Simulation summary

Calculations on rhombohedral Bi₂FeNiO₆ (R3) with SevenNet-l3i5 (machine-learned potential) yield a frequency of the lowest Γ-point optical mode (negative values denote imaginary frequencies) of 77.17 cm⁻¹.

Calculations on orthorhombic Cd₃SnSe₂Te₂ (Pmmm) with PET-MAD-S 1.6 (machine-learned potential) yield a frequency of the lowest Γ-point optical mode (negative values denote imaginary frequencies) of -50.41 cm⁻¹.

Calculations on rock-salt tin telluride (Fm3̄m) (-3% biaxial strain in the (001) plane) with GGA-PBEsol yield a frequency of the lowest Γ-point optical mode (negative values denote imaginary frequencies) of 40.76 cm⁻¹.

With DFT-LDA, we obtain for cubic Zn₃Bi₂ (Pn3̄m) a frequency of the lowest Γ-point optical mode (negative values denote imaginary frequencies) of -73.21 cm⁻¹.

With GGA-PBE, we obtain for zinc-blende SiGe (-2.25% biaxial strain in the (001) plane) a frequency of the lowest Γ-point optical mode (negative values denote imaginary frequencies) of 409.5 cm⁻¹.

Calculations on rhombohedral Cs₂HgS₂O₆ (R3̄m) with BLYP yield a frequency of the lowest Γ-point optical mode (negative values denote imaginary frequencies) of 63.83 cm⁻¹.

With PET-OMAD-S (machine-learned potential), we obtain for tetragonal Al₅P₃As₂ (I4̄m2) a frequency of the lowest Γ-point optical mode (negative values denote imaginary frequencies) of 75.42 cm⁻¹.

With MACE-MPA-0 (machine-learned potential), we obtain for orthorhombic NiSi (nickel monosilicide) (Pmmn) (+2.4% uniaxial strain along [010]) (remark: doubtful: it relaxed to a cell whose proportions differ from the given one's by over 8%) a frequency of the lowest Γ-point optical mode (negative values denote imaginary frequencies) of 150.8 cm⁻¹.

Calculations on Cd4Hg2SeTe5 (P3m1) with Stillinger-Weber (force field) yield a frequency of the lowest Γ-point optical mode (negative values denote imaginary frequencies) of 22.96 cm⁻¹.

Calculations on zinc-blende indium phosphide (F4̄3m) (+2% biaxial strain in the (001) plane) with rev-vdW-DF2 yield a frequency of the lowest Γ-point optical mode (negative values denote imaginary frequencies) of 278.9 cm⁻¹.

With GFN1-xTB (tight binding), we obtain for rhombohedral SnSi₃CGe₃ (R3m) a frequency of the lowest Γ-point optical mode (negative values denote imaginary frequencies) of 46.25 cm⁻¹.

Calculations on 2H-silver indium oxide (P6₃/mmc) with DFT-LDA yield a frequency of the lowest Γ-point optical mode (negative values denote imaginary frequencies) of 19.77 cm⁻¹.